Simulation summary

NH2/H-terminated Si(100)-(2×1) (one of each per dimer, all NH2 on the same side of the dimer row), Cl atom (bonded to Si; Cl-Si 2.11 Å; one of 3 alike) of intact adsorbed SiCl4, adsorbate coverage of 0.85 per nm²
functional: HSE06 ΔSCF on r2SCAN+rVV10 geometries
remark: its lab check passed, but had no case like this
Cl 2p3/2 core ionization energy (relative to the vacuum level of the surface with no adsorbate, calibrated using one experimental peak): 203.64 eV

bare Cu(100), Cl atom (bonded to Si, and to Cu of the surface) of intact adsorbed SiMe3Cl, coverage 0.99 per nm²
functional: r2SCAN ΔSCF on r2SCAN+rVV10 geometries
remark: its lab check passed, but had no case like this
Cl 2p3/2 binding energy (referenced to the Fermi level, calibrated to one measured line): 199.94 eV

clean m-HfO2(001), Cl atom (bonded to Zr) of intact adsorbed ZrCl4, adsorbate coverage of 0.95 per nm²
functional: HSE06 ΔSCF on r2SCAN+rVV10 geometries
remark: its lab check passed, but had no case like this; the surface is metastable, as it has a lower form; partly dissociated, with a bond stretched by over 18%; a bond of the surface opens
Cl 2p3/2 core ionization energy (relative to the vacuum level of the surface with no adsorbate, calibrated using one experimental peak): 203.73 eV

fluorinated wurtzite-phase ZnO(10-10) carrying 11.9 F/nm², Cl atom (in AlCl2; bonded to Al; Cl-Al 2.08 Å) of reacted AlCl3 (split into AlCl2 (on F and O) and Cl (on Zn)), adsorbate coverage of 0.75 per nm²
functional: r2SCAN ΔSCF on r2SCAN+rVV10 geometries
remark: its lab check passed, but had no case like this; the surface is metastable, as it has a lower form; other products may be lower
Cl 2p3/2 core ionization energy (relative to the vacuum level of the surface with no adsorbate, calibrated using one experimental peak): 205.13 eV

hydroxylated monoclinic ZrO2(001), with 7.5 bridging OH per nm², Cl atom (bonded to Zr of the surface; accepting an H bond from O) of reacted SiMe3Cl (split into C3H9Si (on O) and Cl (on Zr)), coverage 0.93 per nm²
functional: r2SCAN ΔSCF on r2SCAN+rVV10 geometries
remark: its lab check passed, but had no case like this; other products may be lower
Cl 2p3/2 core ionization energy (relative to the vacuum level of the surface with no adsorbate, calibrated using one experimental peak): 202.63 eV

pristine anatase TiO2(101), Cl atom (bonded to Ti) of intact adsorbed TiCl4, adsorbate coverage of 0.86 per nm²
functional: r2SCAN ΔSCF on r2SCAN+rVV10 geometries
remark: its lab check passed, but had no case like this
Cl 2p3/2 core ionization energy (relative to the vacuum level of the surface with no adsorbate, calibrated using one experimental peak): 203.37 eV